## A15 Zr₃Sn, neutral vacant zirconium site (Va_Zr), Zr-rich growth conditions
r2SCAN results
unrelaxed formation energy: 1.92 eV
change of net moment: -2.2 μB

## (104) Sr₄Mg₃Ag surface in P4/mmm, Sr₄Mg₃Ag-terminated, with Sr₄Mg₃Ag beneath
r2SCAN results
surface energy: 0.5 J/m²